Calculated properties

Crystal	Symmetry	Case	Theory	Result	measured
Gd3Pt2Tl3	P-62m	155Gd Mössbauer resonance	r²SCAN	isomer shift δ at the Gd site referred to a source embedded in SmPd3 0.37 mm/s; electric quadrupole interaction parameter eQV_zz for gadolinium 5.62 mm/s; V_zz at the Gd nucleus 12.8 ×10²¹ V/m²; η_Q(Gd) 0.52	-
NaGdTe2	R-3m	-	r2SCAN with spin–orbit coupling	orbital magnetic moment of gadolinium with spins along [123] 0.022 Bohr magnetons; orbital moment μ_L of Gd for spins parallel to the a axis 0.020 Bohr magnetons	-
La8RhIn2	C2/m	-	r²SCAN	imaginary part of the interband dielectric function at 3 eV 11; imaginary part of the interband dielectric function at 5 eV 5.4	-
BI3	P63/m	-	r2SCAN+rVV10	elastic tensor component C11 19.2 GPa; elastic tensor component C12 3.1 GPa; elastic tensor component C13 4.0 GPa; elastic tensor component C33 13.4 GPa; elastic tensor component C44 4.0 GPa	-
Ba2CuAu6Ge	R-3m	-	r²SCAN	L* value 75; a* 0.00; CIELAB b* -2; C*_ab 2	-
NiGa4	Im-3m	-	r²SCAN	occupation n_3d per Ni atom 8.8; DOS-weighted average of E − E_F over occupied Ni 3d states -2.82 eV; occupation n_4s per Ga atom 1.1; DOS-weighted average of E − E_F over occupied Ga 4s states -6.58 eV; occupation n_4p per Ga atom 2.0; DOS-weighted average of E − E_F over occupied Ga 4p states -3.89 eV	-
Li6HgSn	R-3m	-	r²SCAN	mean Bader basin volume V_Bader of Li 4.0 Å3; mean Bader basin volume V_Bader of Hg 55.4 Å3; mean Bader basin volume V_Bader of Sn 60.9 Å3	-
Rb2KMoF6	Fm-3m	-	r2SCAN+U	fully spin-polarised energy range at the top of the valence band 3.29 eV; energy of the other spin channel's band edge above the conduction band minimum 0.17 eV	-
Nd(NO3)3·6H2O	P-1	-	r2SCAN+rVV10	electron DOS effective mass 9.5 m0; conduction band effective density of states N_c at 300 K 7.3e+20 per cm³; energy separation to the next conduction band 0.03 eV; m_h* 45 m0; hole DOS effective mass 17 m0; effective density of states in the valence band at 300 K 1.8e+21 per cm³	-
SnBi2As3	I4/mmm	-	r2SCAN+rVV10	g(E_F) 0.39 per eV per atom	-
MgScInTe3	Cmcm	-	HSE06	calculated minimum direct energy gap 1.63 eV; calculated band gap including spin-orbit coupling 1.19 eV; calculated direct gap E_g,dir with spin-orbit coupling included 1.53 eV	-
Y2CuAl3	Cm	-	r²SCAN	g(E_F) 0.48 per eV per atom	-
UPdSn	P63/mmc	-	r²SCAN	magnitude of the spin contribution to the uranium magnetic moment in the presence of SOC 2.34 Bohr magnetons	-
Ba4B11O20F	Cmc21	-	HSE06	calculated minimum direct energy gap 6.69 eV; calculated band gap including spin-orbit coupling 6.70 eV	-
KCaTaS4	P21/m	-	r2SCAN+rVV10	m_e* 1.30 m0	-
MnPt4Zn3	I4/mmm	-	r²SCAN	log-log slope of magnetic moment versus volume 0.29; modulus of hydrostatic compression 190 GPa	-
19H-carborundum	-	-	r²SCAN	elastic shear modulus 202 GPa; Young's modulus (Y) 469 GPa; Poisson coefficient 0.16; calculated density 3.22 g/cc; modulus of hydrostatic compression 228 GPa; universal anisotropy factor A_U 0.13	SiC (cubic, F-43m): bulk modulus 210 GPa (polycrystal, 293 K); SiC (phase not stated): shear modulus 169 GPa (296 K, listed among synthetic fibers), density 3.21 g/cm³ (300 K); SiC (α (6H), P63mc): Young's modulus 450 GPa; SiC (α (mainly 6H), P63mc): Poisson's ratio 0.16 (ceramic, pressureless sintered with B, residual graphite, density 3.163 g/cm3, ultrasonic wave speeds)
SrPt2Bi4	P42/mnm	-	r2SCAN+rVV10	volume per atom 26.8 Å^3/atom	-
C9H7Cl2NO	P-1	-	r2SCAN+rVV10	NN C–Cl separation 1.73 Å; NN H–Cl separation 1.97 Å	-
TlAgPuCl5	C2/c	-	r2SCAN+U	occupation n_5f per Pu atom 5.2; plutonium 5f band centre (filled states only, valence band top at zero) -0.57 eV; occupation n_3p per Cl atom 5.4; chlorine 3p band centre (filled states only, valence band top at zero) -2.83 eV	-
Fe3Co	P4/nmm	-	r²SCAN	average net Bader charge per Fe atom 0.04 e; average net Bader charge per Co atom -0.13 e	-
TiNb3Ga2N2	P3m1	-	r²SCAN	reflectance at a wavelength of 450 nm 59 %; reflectance at a wavelength of 550 nm 54 %; reflectance at a wavelength of 633 nm 54 %; reflectance at a wavelength of 650 nm 54 %	-
lead monoselenide (PbSe)	P63/mmc	-	r2SCAN shifted to the HSE06 gap with spin–orbit coupling	calculated offset of the absorption onset above the band gap 0.10 eV; E_onset (direct absorption, α = 10/μm) 1.65 eV; ideal solar cell efficiency for a 0.5 μm thick absorber with direct absorption only 23.7 %	-
CaCu2Ga2	I4/mmm	-	r²SCAN	width of the hyperbolic region 0.00 eV; average imaginary part of the interband relative permittivity (800–2500 nm) 25	-
C14H18Cl2N2O2Pd	P21/c	-	r2SCAN+rVV10	m_e* 5.20 m0	-
Ba2Ti6O11N2	Cm	-	r²SCAN	elastic tensor component C11 169 GPa; elastic tensor component C12 111 GPa; elastic tensor component C13 91.4 GPa; elastic tensor component C22 317 GPa; elastic tensor component C23 96.3 GPa; elastic tensor component C33 274 GPa	-
KEuVO4	Cmcm	-	r²SCAN	mean Bader basin volume V_Bader of K 18.3 Å3; mean Bader basin volume V_Bader of Eu 18.7 Å3; mean Bader basin volume V_Bader of V 7.8 Å3; mean Bader basin volume V_Bader of O 16.9 Å3	-
Zr2Co5AlB2	P4/mbm	-	r²SCAN	magnetic moment 0.16 Bohr magnetons per atom	-
Ag2Ga3	P-3m1	-	r²SCAN	unscreened Drude plasma energy 7.99 eV; minimum Drude plasma frequency over polarization directions 7.78 eV; lowest-energy plasmon 12.86 eV; quasi-static Q_LSPR (−ε_1/ε_2) at 633 nm 1.0; solar absorptance α_s (opaque) 19 %; luminous transmittance of a 10 nm thick film 19 %	-
half-Heusler ErNiSb	-	-	r²SCAN	occupation n_5d per Er atom 2.3; erbium 5d band centre (filled states only, valence band top at zero) -2.76 eV; occupation n_3d per Ni atom 8.9; nickel 3d band centre (filled states only, valence band top at zero) -1.89 eV; occupation n_5s per Sb atom 1.5; antimony 5s band centre (filled states only, valence band top at zero) -10.06 eV	-
Tl3Ho2TmSe6	C2/m	-	r2SCAN+rVV10	occupation n_6s per Tl atom 1.9; thallium 6s band centre (filled states only, valence band top at zero) -5.04 eV; occupation n_6p per Tl atom 0.9; occupation n_5d per Ho atom 1.8; occupation n_5d per Tm atom 1.8; occupation n_4p per Se atom 4.6	-
Mg2Rh5ZnSi2	P4/mbm	-	r²SCAN	400–700 nm absorption cross section per volume of a sphere in water in the small-particle limit 20 μm²/μm³; 700–1350 nm absorption cross section per volume of a sphere in water in the small-particle limit 6.2 μm²/μm³	-